Ni4ZnSi (space group C2/m) was studied in DFT (r2SCAN), where its reflectance (λ = 450 nm) equals 45 %, its reflectance (λ = 550 nm) equals 55 %, its reflectance (λ = 633 nm) equals 60 % and its reflectance (λ = 650 nm) equals 61 %. UPb2TeO8 (space group P21/c, monoclinic) was studied in r2SCAN + spin-orbit coupling, where its r²SCAN bandgap including SOC equals 1.88 eV.